DFT results

r²SCAN predicts that an O atom (bonded to 1 In, 1 Ga and 1 Zn; to 1 In, 1 Ga and 2 Zn without the defect; 2.98 Å from the defect) at an O vacancy (charge +2; the missing O was bonded to 1 In and 3 Zn; nearest metals Zn at 2.2 Å, In at 2.2 Å, Zn at 2.4 Å, Zn at 2.5 Å and Zn at 3.3 Å) in InGaZnO4 in the amorphous state (remark: not checked against measurements; a learned potential made the glass; without the cell's charged background, about 0.2 eV higher per unit of positive charge; with the core hole its sign may differ) has an initial-state oxygen 1s core-electron binding energy minus its mean value in the film without defects of 0.00 eV and an initial-state O 1s core-level binding energy shift relative to the same atom in the defect-free structure of 0.18 eV.